Calculated properties

aqueous ligand substitution [WO2(OH)2(H2O)2] + C2H4O2 → [WO2(C2H3O2)(OH)(H2O)2] + H2O, ligand, in any protonation state: acetate | ωB97M-V/SMD//B3LYP-D4 with 12 explicit outer waters plus a DLPNO-CCSD(T) correction found without them (remark: not checked against measurements, and ωB97M-V/SMD's mean absolute error on binding constants is 2.5 log units) | decimal logarithm of the equilibrium constant K at 25 °C 1.8
Zr(OH)4(H2O)2 + C6H13NO4 = Zr(C6H10NO4)(OH)(H2O)2 + 3 H2O (aqueous), ligand, in any protonation state: bicinate | LC-ωPBE-D3(BJ)/SMD//B3LYP-D4 with no outer waters (remark: not checked against measurements, and ωB97M-V/SMD's mean absolute error on binding constants is 9.3 log units) | decimal logarithm of the equilibrium constant K at 25 °C 9.4
the aqueous equilibrium [TaO(OH)4(H2O)]⁻ + C3H6O3 ⇌ [Ta(C3H4O3)(OH)4]⁻ + 2 H2O, ligand, in any protonation state: L-lactate | ωB97M-V/SMD//B3LYP-D4 with 12 explicit outer waters plus a DLPNO-CCSD(T) correction found without them (remark: not checked against measurements, and ωB97M-V/SMD's mean absolute error on binding constants is 2.5 log units) | decimal logarithm of the equilibrium constant K at 25 °C 7.4
aqueous ligand substitution [Pt(OH)4(H2O)2] + C3H4N2 → [Pt(C3H4N2)(OH)4(H2O)] + H2O, ligand, in any protonation state: pyrazole | r2SCAN-D4/SMD//B3LYP-D4 with 12 explicit outer waters (remark: not checked against measurements, and ωB97M-V/SMD's mean absolute error on binding constants is 2.5 log units) | decimal logarithm of the equilibrium constant K at 25 °C 7.8